Computed values

zinc-blende GaAs in F-43m, Se on As's site next to a vacancy of Ga, charge 0, spin 1, about Cs symmetry, nucleus: Ga with 4 As at 2.46 to 2.48 Å, 4.52 Å from the atom with the most spin, mean of 2 alike
functional: DFT-HSE06
remark: the ground state is unsure; the isotropic part lacks core polarization
smallest-magnitude principal value of the ⁶⁹Ga hyperfine tensor: 12.4 MHz
intermediate-magnitude principal value of the ⁶⁹Ga hyperfine tensor: 13.3 MHz
largest-magnitude principal value of the ⁶⁹Ga hyperfine tensor: 27.1 MHz

wurtzite GaN in P63mc, As on N's site next to P on N's site, charge +1, spin 1/2, about C1 symmetry, nucleus: Ga with 3 N at 1.92 to 1.93 Å and 1 As at 2.29 Å, 2.29 Å from the atom with the most spin, the higher in isotropic coupling's size of 2 such
functional: DFT-HSE06
remark: the isotropic part lacks core polarization
smallest-magnitude principal value of the ⁶⁹Ga hyperfine tensor: -30.5 MHz
intermediate-magnitude principal value of the ⁶⁹Ga hyperfine tensor: -31.7 MHz
largest-magnitude principal value of the ⁶⁹Ga hyperfine tensor: -35.0 MHz

α-Al2O3, Ga_Al-Zn_Al complex, charge +1, spin 1, about C1 symmetry, nucleus: Ga with 6 O at 1.88 to 2.08 Å, part of the defect, 4.92 Å from the atom with the most spin
functional: DFT-HSE06
remark: HSE06, which gave the structure, may spread the hole too far; the isotropic part lacks core polarization
smallest-magnitude principal value of the ⁶⁹Ga hyperfine tensor: -13.7 MHz
intermediate-magnitude principal value of the ⁶⁹Ga hyperfine tensor: -15.3 MHz
largest-magnitude principal value of the ⁶⁹Ga hyperfine tensor: -15.5 MHz

monoclinic ZrO2 in P21/c, Ga on Zr's site next to Ti on Zr's site, charge 0, spin 1/2, about C1 symmetry, nucleus: Ga with 4 O at 1.90 to 1.99 Å, part of the defect, 2.61 Å from the atom with the most spin
functional: DFT-HSE06
remark: a lower, rearranged state exists; the isotropic part lacks core polarization
smallest-magnitude principal value of the ⁶⁹Ga hyperfine tensor: -39.9 MHz
intermediate-magnitude principal value of the ⁶⁹Ga hyperfine tensor: -41.1 MHz
largest-magnitude principal value of the ⁶⁹Ga hyperfine tensor: -42.0 MHz

beta-Ga2O3, Hf_Ga-Li_Ga complex, charge 0, spin 1/2, on the Ga site with 6 O at a mean 2.00 Å and the Ga site with 6 O at a mean 2.00 Å, about C1 symmetry, nucleus: Ga with 4 O at 1.80 to 1.88 Å, 3.3 Å from the atom with the most spin
functional: DFT-HSE06
remark: the isotropic part lacks core polarization
smallest-magnitude principal value of the ⁶⁹Ga hyperfine tensor: -5.08 MHz
intermediate-magnitude principal value of the ⁶⁹Ga hyperfine tensor: -6.32 MHz
largest-magnitude principal value of the ⁶⁹Ga hyperfine tensor: -6.63 MHz

zinc-blende GaP in F-43m, cubic, Te_P-V_Ga complex, charge +1, spin 3/2, about C3v symmetry, nucleus: Ga with 4 P at 2.35 to 2.36 Å, 2.35 Å from the atom with the most spin, mean of 6 alike
functional: DFT-HSE06
remark: the ground state is unsure; the isotropic part lacks core polarization
smallest-magnitude principal value of the ⁶⁹Ga hyperfine tensor: -19.1 MHz
intermediate-magnitude principal value of the ⁶⁹Ga hyperfine tensor: -21.5 MHz
largest-magnitude principal value of the ⁶⁹Ga hyperfine tensor: -22.6 MHz